{"compound": "bilayer with SiH on top of GeH", "method": "r²SCAN+rVV10 with HSE06 band edges", "remark": "this method failed a lab check: barrier for holes", "valence band lineup (GeH measured from SiH) [eV]": 0.446}
{"compound": "bilayer with InSe on top of GeI₂", "method": "r²SCAN+rVV10 with HSE06 band edges", "remark": "this method failed a lab check: barrier for holes", "valence band lineup (GeI₂ measured from InSe) [eV]": 0.185}
{"compound": "bilayer with WS₂ on top of antimonene", "method": "r²SCAN+rVV10 with HSE06 band edges", "remark": "this method failed a lab check: barrier for holes", "valence band lineup (antimonene measured from WS₂) [eV]": 0.954}
{"compound": "bilayer with SnS on top of WSTe", "method": "r²SCAN+rVV10 with HSE06 band edges", "remark": "this method failed a lab check: barrier for holes", "valence band lineup (WSTe measured from SnS) [eV]": 0.415}
{"compound": "bilayer with LaOI on top of SnS₂", "method": "r²SCAN+rVV10 with HSE06 band edges", "remark": "this method failed a lab check: barrier for holes", "valence band lineup (SnS₂ measured from LaOI) [eV]": -0.397}
{"compound": "bilayer with BN on top of arsenene", "method": "r²SCAN+rVV10 with HSE06 band edges", "remark": "this method failed a lab check: barrier for holes", "valence band lineup (arsenene measured from BN) [eV]": 1.09}
{"compound": "MoTeSe on PtSSe", "method": "r²SCAN+rVV10 with HSE06 band edges", "remark": "this method failed a lab check: barrier for holes", "valence band lineup (PtSSe measured from MoTeSe) [eV]": -0.264}
{"compound": "bilayer with HfNCl on top of Bi₂Te₃", "method": "r²SCAN+rVV10 with HSE06 band edges", "remark": "this method failed a lab check: barrier for holes", "valence band lineup (Bi₂Te₃ measured from HfNCl) [eV]": 1.86}
{"compound": "bilayer with LaOBr on top of MoSTe", "method": "r²SCAN+rVV10 with HSE06 band edges", "remark": "this method failed a lab check: barrier for holes", "valence band lineup (MoSTe measured from LaOBr) [eV]": 3.20}
{"compound": "bilayer with WSeS on top of HfNBr", "method": "r²SCAN+rVV10 with HSE06 band edges", "remark": "this method failed a lab check: barrier for holes", "valence band lineup (HfNBr measured from WSeS) [eV]": -1.09}
{"compound": "bilayer with ZnPS₃ on top of MoSe₂", "method": "r²SCAN+rVV10 with HSE06 band edges", "remark": "this method failed a lab check: barrier for holes", "valence band lineup (MoSe₂ measured from ZnPS₃) [eV]": 1.15}
{"compound": "bilayer with HgI₂ on top of HfS₂", "method": "r²SCAN+rVV10 with HSE06 band edges", "remark": "this method failed a lab check: barrier for holes", "valence band lineup (HfS₂ measured from HgI₂) [eV]": -0.409}